Task: estimate the r2SCAN meta-GGA result for a Zn atom (bonded to 5 O; 3.93 Å from the defect) at interstitial H (charge -1; as a hydroxyl; nearest metals Zn at 2.4 Å, Ga at 2.5 Å, Zn at 2.6 Å, In at 2.8 Å and In at 3.0 Å) in non-crystalline In–Ga–Zn oxide with [In]:[Ga]:[Zn] = 5:1:6 (remark: such values missed their lab check; a learned potential made the glass; it may ionize in a larger cell; metals trap two of the electrons, and in HSE06 such forms are almost never as stable as charge +1).
Answer: ⁶⁷Zn C_Q -14.0 MHz and EFG tensor asymmetry 0.02

Q: What does HSE06 on r2SCAN geometries give for a Zn atom (bonded to 4 O; 2.55 Å from the defect) at interstitial H (charge +1; as a hydroxyl; nearest metals Zn at 2.3 Å, Ga at 2.5 Å, Zn at 2.5 Å, In at 2.6 Å and Zn at 2.9 Å) in amorphous In-Ga-Zn oxide (In:Ga:Zn = 1:1:4) (remark: such values missed their lab check; a learned potential made the glass; includes a lasting rearrangement of the glass)?
A: The ⁶⁷Zn C_Q is 23.3 MHz.

Task: estimate the r2SCAN meta-GGA result for a Zn atom (bonded to 5 O; 2.50 Å from the defect) at interstitial H (charge -1; as a hydroxyl; nearest metals Zn at 2.4 Å, Zn at 2.5 Å, In at 2.7 Å, Zn at 2.8 Å and Zn at 3.3 Å) in non-crystalline In–Ga–Zn oxide with [In]:[Ga]:[Zn] = 1:1:2 (remark: such values missed their lab check; a learned potential made the glass; metals trap two of the electrons, and in HSE06 such forms are almost never as stable as charge +1; includes a lasting rearrangement of the glass).
Answer: ⁶⁷Zn C_Q -32.2 MHz and EFG tensor asymmetry 0.30

Q: What does LAK on r2SCAN geometries give for a Zn atom (bonded to 5 O; 3.43 Å from the defect) at interstitial H (charge -1; as a hydroxyl; nearest metals Ga at 2.2 Å, Ga at 2.4 Å, Zn at 2.4 Å, Zn at 2.6 Å and Zn at 2.7 Å) in a-Ga-Zn-O (cation ratio Ga:Zn = 1:1) (remark: such values missed their lab check; a learned potential made the glass; metals trap two of the electrons, and in HSE06 such forms are almost never as stable as charge +1; includes a lasting rearrangement of the glass)?
A: The ⁶⁷Zn C_Q is 12.1 MHz.

Q: What does LAK on r2SCAN geometries give for a Zn atom (bonded to 5 O; 3.66 Å from the defect) at interstitial H (charge -1; as a hydroxyl; nearest metals Zn at 2.6 Å, Zn at 2.6 Å, Zn at 2.6 Å, Zn at 2.7 Å and Zn at 2.7 Å) in amorphous Ga-Zn oxide (Ga:Zn = 2:1) (remark: such values missed their lab check; a learned potential made the glass; metals trap two of the electrons, and in HSE06 such forms are almost never as stable as charge +1; includes a lasting rearrangement of the glass)?
A: The ⁶⁷Zn C_Q is 25.8 MHz.

Q: What does r2SCAN meta-GGA give for a Zn atom (bonded to 4 O; 2.99 Å from the defect) at an O vacancy holding one H (charge -1; as H on metal; the missing O was bonded to 1 In and 3 Zn; nearest metals Zn at 1.8 Å, Zn at 2.2 Å, In at 2.3 Å, Zn at 2.5 Å and Zn at 3.1 Å) in a-In-Zn-O (cation ratio In:Zn = 1:5) (remark: such values missed their lab check; a learned potential made the glass; it may ionize in a larger cell; metals trap two of the electrons, and in HSE06 such forms are almost never as stable as charge +1)?
A: The ⁶⁷Zn C_Q is 25.5 MHz and the EFG tensor asymmetry is 0.68.

Q: What does HSE06 on r2SCAN geometries give for a Zn atom (bonded to 4 O at 1.93 to 2.00 Å) in non-crystalline In–Ga–Zn oxide with [In]:[Ga]:[Zn] = 1:3:6 (non-defective cell, melt-quench realization 4) (remark: such values missed their lab check; a learned potential made the glass)?
A: The ⁶⁷Zn C_Q is 8.7 MHz.

Q: What does HSE06 on r2SCAN geometries give for a Zn atom (bonded to 4 O; 2.97 Å from the defect) at interstitial H (charge +1; as a hydroxyl; nearest metals Zn at 2.2 Å, Ga at 2.5 Å, In at 2.6 Å, In at 2.9 Å and In at 2.9 Å) in non-crystalline In–Ga–Zn oxide with [In]:[Ga]:[Zn] = 3:1:2 (remark: such values missed their lab check; a learned potential made the glass)?
A: The ⁶⁷Zn C_Q is 10.5 MHz.

Q: What does HSE06 on r2SCAN geometries give for a Zn atom (bonded to 4 O; 2.43 Å from the defect) at interstitial H (charge -1; as a hydroxyl; nearest metals Ga at 2.2 Å, Zn at 2.4 Å, In at 2.7 Å, Ga at 2.8 Å and Zn at 2.9 Å) in amorphous InGaZnO4 of low density (5.53 g/cm³) (remark: such values missed their lab check; a learned potential made the glass; metals trap two of the electrons, and in HSE06 such forms are almost never as stable as charge +1; includes a lasting rearrangement of the glass)?
A: The ⁶⁷Zn C_Q is 36.2 MHz.

Task: estimate the LAK on r2SCAN geometries result for a Zn atom (bonded to 4 O; 3.86 Å from the defect) at an O vacancy holding one H (charge +1; as H on metal; the missing O was bonded to 1 Ga and 2 Zn; nearest metals Ga at 1.9 Å, Zn at 2.0 Å, Zn at 2.6 Å, Zn at 2.8 Å and Zn at 2.9 Å) in a-Ga-Zn-O (cation ratio Ga:Zn = 1:5) (remark: such values missed their lab check; a learned potential made the glass; includes a lasting rearrangement of the glass).
Answer: ⁶⁷Zn C_Q -20.8 MHz

Task: estimate the LAK on r2SCAN geometries result for a Zn atom (bonded to 5 O; 2.34 Å from the defect) at interstitial H (charge +1; as a hydroxyl; nearest metals Zn at 2.3 Å, Zn at 2.3 Å, Zn at 2.5 Å, Zn at 2.5 Å and In at 2.6 Å) in a-In-Zn-O (cation ratio In:Zn = 1:3) (remark: such values missed their lab check; a learned potential made the glass; the sign means little, as η is near 1).
Answer: ⁶⁷Zn C_Q -19.0 MHz

Task: estimate the r2SCAN meta-GGA result for a Zn atom (neighbours O at 1.94, 2.06 and 2.08 Å; H at 1.63 Å; nearest metal In at 3.13 Å; 1.63 Å from the defect) at interstitial H (charge -1; as H on metal; nearest metals Zn at 1.6 Å, In at 1.9 Å, In at 2.4 Å, In at 3.1 Å and In at 3.2 Å) in non-crystalline In–Ga–Zn oxide with [In]:[Ga]:[Zn] = 4:2:3 (remark: such values missed their lab check; a learned potential made the glass; usually not the lowest form at this charge; includes a lasting rearrangement of the glass).
Answer: ⁶⁷Zn C_Q -19.2 MHz and EFG tensor asymmetry 0.50

Q: What does LAK on r2SCAN geometries give for a Zn atom (bonded to 4 O; 2.91 Å from the defect) at an O vacancy holding one H (charge +1; as H on metal; the missing O was bonded to 1 In and 3 Zn; nearest metals Zn at 1.9 Å, In at 1.9 Å, Zn at 2.1 Å, Zn at 2.6 Å and Zn at 3.3 Å) in amorphous In-Zn oxide (In:Zn = 1:1) (remark: such values missed their lab check; a learned potential made the glass)?
A: The ⁶⁷Zn C_Q is 27.8 MHz.

Q: What does r2SCAN meta-GGA give for a Zn atom (bonded to 4 O; 3.68 Å from the defect) at an O vacancy (charge +2; the missing O was bonded to 1 In and 2 Ga; nearest metals Ga at 2.2 Å, In at 2.3 Å, Ga at 2.4 Å, Ga at 3.4 Å and Zn at 3.5 Å) in non-crystalline In–Ga–Zn oxide with [In]:[Ga]:[Zn] = 2:3:1 (remark: such values missed their lab check; a learned potential made the glass)?
A: The ⁶⁷Zn C_Q is -23.0 MHz and the EFG tensor asymmetry is 0.62.

Task: estimate the r2SCAN meta-GGA result for a Zn atom (bonded to 4 O; to 5 O without the defect; 3.09 Å from the defect) at an O vacancy (charge +2; the missing O was bonded to 1 In, 2 Ga and 1 Zn; nearest metals Ga at 2.1 Å, Ga at 2.2 Å, In at 2.7 Å, Ga at 3.0 Å and Zn at 3.1 Å) in amorphous In-Ga-Zn oxide (In:Ga:Zn = 2:1:1) (remark: such values missed their lab check; a learned potential made the glass; includes a lasting rearrangement of the glass).
Answer: ⁶⁷Zn C_Q 26.9 MHz and EFG tensor asymmetry 0.37

Q: What does LAK on r2SCAN geometries give for a Zn atom (bonded to 4 O; 3.08 Å from the defect) at an O vacancy (charge +2; the missing O was bonded to 3 Ga; nearest metals Ga at 1.7 Å, Ga at 1.9 Å, Zn at 3.1 Å, Zn at 3.3 Å and Ga at 3.4 Å) in non-crystalline In–Ga–Zn oxide with [In]:[Ga]:[Zn] = 1:3:2 (remark: such values missed their lab check; a learned potential made the glass; includes a lasting rearrangement of the glass)?
A: The ⁶⁷Zn C_Q is 24.4 MHz.

Q: What does HSE06 on r2SCAN geometries give for a Zn atom (bonded to 4 O; 3.80 Å from the defect) at an O vacancy (charge 0; the missing O was bonded to 2 Ga and 1 Zn; nearest metals Ga at 1.5 Å, Ga at 1.6 Å, Zn at 2.1 Å, Zn at 3.4 Å and Ga at 3.5 Å) in amorphous In-Ga-Zn oxide (In:Ga:Zn = 1:2:1) (remark: such values missed their lab check; a learned potential made the glass)?
A: The ⁶⁷Zn C_Q is -16.9 MHz.

Task: estimate the r2SCAN meta-GGA result for a Zn atom (bonded to 4 O; 3.43 Å from the defect) at an O vacancy (charge 0; the missing O was bonded to 1 In and 3 Zn; nearest metals In at 1.2 Å, Zn at 2.0 Å, Zn at 2.4 Å, Zn at 2.8 Å and Zn at 3.3 Å) in non-crystalline In–Ga–Zn oxide with [In]:[Ga]:[Zn] = 3:1:1 (remark: such values missed their lab check; a learned potential made the glass).
Answer: ⁶⁷Zn C_Q 41.0 MHz and EFG tensor asymmetry 0.35

Task: estimate the LAK on r2SCAN geometries result for a Zn atom (bonded to 5 O at 1.89 to 2.22 Å) in non-crystalline In–Ga–Zn oxide with [In]:[Ga]:[Zn] = 2:2:1 (non-defective cell, melt-quench realization 6) (remark: such values missed their lab check; a learned potential made the glass; the sign means little, as η is near 1).
Answer: ⁶⁷Zn C_Q -31.7 MHz

Task: estimate the HSE06 on r2SCAN geometries result for a Zn atom (bonded to 4 O; 3.20 Å from the defect) at an O vacancy (charge +2; the missing O was bonded to 3 In and 1 Zn; nearest metals Zn at 2.1 Å, In at 2.5 Å, In at 2.8 Å, In at 2.9 Å and Zn at 3.2 Å) in amorphous In-Ga-Zn oxide (In:Ga:Zn = 5:1:3) (remark: such values missed their lab check; a learned potential made the glass; includes a lasting rearrangement of the glass).
Answer: ⁶⁷Zn C_Q -8.1 MHz